formula & space group & case & functional & remark & change in rigid work of separation per F atom relative to the pure crystal [eV] & rigid-block cohesive strength estimated at the separation of maximum traction in r2SCAN [GPa] & peak traction change Δσ$_{max}$/σ$_{max}$,0 relative to the pure crystal (estimated at the r²SCAN peak opening) [%] \\
\hline
Ir & Fm$\bar{3}$m, no. 225 & brittle cleavage on a (111) plane containing an interstitial fluorine layer, 3.91 F per nm² or 1 per 4 primitive cells of the plane, neutral cell, cut between atomic planes 2.22 Å apart & RPBE on rescaled r²SCAN geometries & not checked against measurements; may be of another magnetic state & -4.94 & 11.3 & -69.7 \\